Simulation summary

compound; case; theory; remark; result
the aqueous cleavage of the Ti-O bond of Ti(OH)3-OSi(OH)3 (a cluster model of a silicate of Ti) by acid hydrolysis with H3O⁺; 3 further explicit waters, etchant at 1 mol/L, hydrolysis; r²SCAN-D4/SMD//B3LYP-D4; "this method missed its lab check; the metal has fewer neighbors than in many solids, so may react far more easily than its film; the metal may hold too few waters; ωB97M-V's barriers on metals are below measured ones; forms with a further bridge, which can be much lower, were left out"; "ΔG‡(25 °C, largest rise from reactants or any earlier minimum) 31.7 kJ/mol; log10 of the Eyring rate constant per bond (s⁻¹) at 25 °C and 1 M etchant 7.2"
aqueous oxidation of the Si-Si bond of Si(SiH3)2(OH)-SiH3 (a cluster model of silicon) by peracetic acid with HF; 3 further explicit waters, etchant at 1 mol/L, its parts already together, multistep oxidation; ωB97M-V/C-PCM//B3LYP-D4; this method missed its lab check; "ΔG‡(25 °C, largest rise from reactants or any earlier minimum) 101.6 kJ/mol; log10(k_Eyring/s⁻¹) per bond at 25 °C with 1 mol/L pre-associated etchant -5.0"
the aqueous cleavage of the Si-Si bond of SiH3-SiH3 (a cluster model of silicon) by HF2⁻; 3 further explicit waters, etchant at 1 mol/L, an alternative to the lowest path found, associative path; ωB97M-V/SMD//B3LYP-D4; this method missed its lab check; ΔG‡(25 °C, largest rise from reactants or any earlier minimum) 98.6 kJ/mol
wet-etch step in which aqueous F⁻ together with NH4⁺ breaks the Si-Ge bond of SiH2(GeH3)-GeH3 (cluster model for SiGe); 3 further explicit waters, etchant at 1 mol/L, its parts already together, direct path with no adduct; LC-ωPBE-D3(BJ)/SMD//B3LYP-D4; "this method missed its lab check; rough, as its top isn't a saddle; a lower path may exist; ωB97M-V's barriers for Ge and SiGe are far above those from measured etch rates"; "ΔG‡(25 °C, largest rise from reactants or any earlier minimum) 116.8 kJ/mol; log10(k_Eyring/s⁻¹) per bond at 25 °C with 1 mol/L pre-associated etchant -7.7"
Si–N bond cleavage in the silicon nitride cluster model Si(NHSiH3)3-NH2 by two HF molecules in aqueous solution; 3 further explicit waters, etchant at 1 mol/L, its parts already together, associative path; ωB97M-V/C-PCM//B3LYP-D4; "this method missed its lab check; ωB97M-V's Si-N barriers are far below those from measured etch rates"; "ΔG‡(25 °C, largest rise from reactants or any earlier minimum) 38.1 kJ/mol; log10(k_Eyring/s⁻¹) per bond at 25 °C with 1 mol/L pre-associated etchant 6.1"
Si–O bond cleavage by H3PO4 in the low-k organosilicate cluster model Si(CH3)2(OH)-OSiH3 in aqueous solution; 3 further explicit waters, etchant at 1 mol/L, direct path with no adduct; ωB97M-V/C-PCM//B3LYP-D4; this method missed its lab check; "ΔG‡(25 °C, largest rise from reactants or any earlier minimum) 100.4 kJ/mol; log10 of the Eyring rate constant per bond (s⁻¹) at 25 °C and 1 M etchant -4.8"
aqueous reaction Si(NHSiH3)2F-NHSiH3 + HF + H3O⁺ (Si–N cleavage, silicon nitride cluster model); 3 further explicit waters, etchant at 1 mol/L, its parts already together, an alternative to the lowest path found, associative path; PBE0-D3(BJ)/SMD//B3LYP-D4; "this method missed its lab check; ωB97M-V's Si-N barriers are far below those from measured etch rates"; ΔG‡(25 °C, largest rise from reactants or any earlier minimum) 43.1 kJ/mol
the aqueous cleavage of the Hf-N bond of Hf(OH)3-NH2 (a cluster model of the oxidised surface of a nitride of Hf) by HCl; 3 further explicit waters, etchant at 1 mol/L, its parts already together, a path on which the metal first binds the new group; r²SCAN-D4/SMD//B3LYP-D4; "this method missed its lab check; the metal has fewer neighbors than in many solids, so may react far more easily than its film; the metal may hold too few waters; ωB97M-V's barriers on metals are below measured ones"; "ΔG‡(25 °C, largest rise from reactants or any earlier minimum) 60.1 kJ/mol; log10(k_Eyring/s⁻¹) per bond at 25 °C with 1 mol/L pre-associated etchant 2.3"